Computed values

With ωB97X-D3(BJ), we obtain for the transition state for gas-phase ligand exchange between PtCl₂(CO)₂ and GeH₄ to give PtHCl(CO)₂ and GeH₃Cl (reaction step 1 of 2 on the singlet potential energy surface) a Pt-Cl distance (bond that the reaction breaks) of 2.43 Å, a Pt-Cl Mayer bond order (bond that the reaction breaks) of 0.64, a Ge-H distance (bond that the reaction breaks) of 1.75 Å, a Ge-H Mayer bond order (bond that the reaction breaks) of 0.58, a Pt-H distance (bond that the reaction forms) of 1.71 Å and a Pt-H Mayer bond order (bond that the reaction forms) of 0.37.